Simulation summary

ωB97M-V with measured sublimation enthalpies and rev-vdW-DF2's formation energy of the solid gives the reaction CoCp2(g) + 13/4 Al(C2H5)3(g) → CoAl(s) + 9/4 Al(C2H5)2Cp(g) + 11/8 C2H4(g) + 13/4 C2H6(g) (remark: this method missed its lab check) a reaction enthalpy at 298 K of -3.31 eV.
ωB97M(2) with measured sublimation enthalpies gives the reaction Rh(CH2CHCH2)(CO)2(g) + 17/2 O3(g) → Rh(s) + 5 CO2(g) + 2 H2(g) + 17/2 O2(g) + 1/2 H2O(g) (remark: the same calculation in ωB97M-V missed its lab check) a reaction enthalpy at 298 K of -34.82 eV.
CCSD(T) with measured sublimation enthalpies predicts that the reaction Mo(CH2CHCH2)Cp(CO)2(g) + 3 CH3CH2OH(g) → Mo(s) + 8/3 CH3CHCH2(g) + 3 CH3CHO(g) + 2 CO(g) has a reaction enthalpy at 298 K of 1.83 eV.
ωB97M(2) with measured sublimation enthalpies gives the reaction Ru(chd)(CO)3(g) + 3 O3(g) → Ru(s) + C6H6(g) + 3 CO2(g) + H2(g) + 3 O2(g) (chd: 1,3-cyclohexadiene) (remark: the same calculation in ωB97M-V missed its lab check) a reaction enthalpy at 298 K of -12.27 eV.
CCSD(T) with measured sublimation enthalpies and rev-vdW-DF2's formation energy of the solid predicts that the reaction MoO2Cl2(g) + 5 SiH3Cl(g) → MoSi2(s) + SiCl2(g) + 2 SiO(g) + 5 H2(g) + 5 HCl(g) has a reaction enthalpy at 298 K of 3.55 eV.
ωB97M(2) with measured sublimation enthalpies and rev-vdW-DF2's formation energy of the solid gives the reaction 3 Al(CH3CH(CH2)CH3)3(g) + Ti(N(CH3)2)3Cp(g) → Al3Ti(s) + 9 CH3C(CH2)CH3(g) + 3 CH3NCH2(g) + 5/2 C2H4(g) + 7/2 H2(g) (remark: the same calculation in ωB97M-V missed its lab check) a reaction enthalpy at 298 K of 9.95 eV.
ωB97M-V with measured sublimation enthalpies gives the reaction IrCp(CO)2(g) + 1/2 CH3CH(CH3)OH(g) → Ir(s) + CpH(g) + 1/2 CH3C(CH2)OH(g) + 2 CO(g) (remark: this method missed its lab check) a reaction enthalpy at 298 K of 1.26 eV.
CCSD(T) with measured sublimation enthalpies and rev-vdW-DF2's formation energy of the solid gives the reaction 3 MoBr4(g) + SiCl4(g) + 8 H2(g) → Mo3Si(s) + 12 HBr(g) + 4 HCl(g) a reaction enthalpy at 298 K of 1.11 eV.
ωB97M(2) with measured sublimation enthalpies and rev-vdW-DF2's formation energy of the solid gives the reaction Co(acac)3(g) + 2 SiH2I2(g) → CoSi2(s) + 2 CH3CCH(g) + 3 CH2CO(g) + 3 CO(g) + 7/2 H2(g) + 4 HI(g) (acac: acetylacetonate) (remark: the same calculation in ωB97M-V missed its lab check) a reaction enthalpy at 298 K of 12.51 eV.
ωB97M-V with measured sublimation enthalpies and rev-vdW-DF2's formation energy of the solid predicts that the reaction Cu(hfac)2(g) + 2 [AlCl3]2(g) + 4 H2(g) → CuAl2(s) + 2 Al(hfac)Cl2(g) + 8 HCl(g) (hfac: hexafluoroacetylacetonate) (remark: this method missed its lab check) has a reaction enthalpy at 298 K of 5.66 eV.
CCSD(T) with measured sublimation enthalpies and rev-vdW-DF2's formation energy of the solid gives the reaction Ti(N(CH3)2)4(g) + Al(C2H5)3(g) → TiAl(s) + 2 HN(CH3)2(g) + 2 CH3NCH2(g) + 3 C2H4(g) + 3/2 H2(g) a reaction enthalpy at 298 K of 5.39 eV.
CCSD(T) with measured sublimation enthalpies and rev-vdW-DF2's formation energy of the solid gives the reaction Ni(Me-amd)2(g) + Si2H6(g) → NiSi2(s) + HMe-amd(g) + CH3NCCH2(g) + CH2NH(g) + 3 H2(g) (HMe-amd: N,N'-dimethylacetamidine, Me-amd: N,N'-dimethylacetamidinate) a reaction enthalpy at 298 K of 0.06 eV.
ωB97M-V with measured sublimation enthalpies and rev-vdW-DF2's formation energy of the solid gives the reaction NbF5(g) + 13/4 SiH4(g) → NbSi2(s) + 5/4 SiF4(g) + 13/2 H2(g) (remark: this method missed its lab check) a reaction enthalpy at 298 K of -4.86 eV.
ωB97M(2) with measured sublimation enthalpies and rev-vdW-DF2's formation energy of the solid gives the reaction Ti(N(CH3)2)3Cp(g) + 2/3 Si3H8(g) → TiSi2(s) + 3 CH3NCH2(g) + 5/2 C2H4(g) + 5/3 H2(g) (remark: the same calculation in ωB97M-V missed its lab check) a reaction enthalpy at 298 K of 3.09 eV.
ωB97M-V with measured sublimation enthalpies and rev-vdW-DF2's formation energy of the solid gives the reaction Sc(MeCp)3(g) + 3 Al(CH3CH(CH2)CH3)3(g) → Al3Sc(s) + 3 cyclo[C(CH2)CHCHCHCH](g) + 9 CH3C(CH2)CH3(g) + 6 H2(g) (remark: this method missed its lab check) a reaction enthalpy at 298 K of 11.63 eV.
ωB97M(2) with measured sublimation enthalpies and rev-vdW-DF2's formation energy of the solid predicts that the reaction 3 RhCp(CO)2(g) + 8 SiH3Cl(g) → Rh3Si4(s) + 3 CpH(g) + 4 SiCl2(g) + 6 CO(g) + 21/2 H2(g) (remark: the same calculation in ωB97M-V missed its lab check) has a reaction enthalpy at 298 K of 3.29 eV.